Simulation summary

CdHg2Se2Te in Imm2 / DFT-PBE / near-Fermi-level density of states (DOS, window half-width ≈ 0.2 eV): 0.419 states/eV per atom
PtPdCo2 in Pmmm / PET-OMat-S (machine-learned potential) / average volume per atom: 13.4 Å3/atom
Ga3P2As in Imm2 / DFT-PBEsol / direction-averaged hole mass m_h (harmonic mean): 0.184 m₀
Si3As4 in P31c / RPBE+D3 (remark: doubtful: it includes the strain energy of another functional's geometry) / formation energy from the elements: 0.12 eV atom⁻¹